- the reactant complex of the gas-phase protolysis Pt(CH3O)(MeCp)(CH3)2 + CH3OH → Pt(CH3O)2(MeCp)(CH3) + CH4, singlet: ωB97X-D3(BJ) distance between the Pt and C atoms whose bond is broken in the reaction 2.05 Å, Mayer bond order (MBO) of the Pt–C bond cleaved during the reaction 0.94, distance between the H and O atoms whose bond is broken in the reaction 0.99 Å, Mayer bond order (MBO) of the H–O bond cleaved during the reaction 0.89, r_Pt–O (bond formed during the reaction) 3.45 Å, Pt-O MBO (bond formed on reaction) 0.06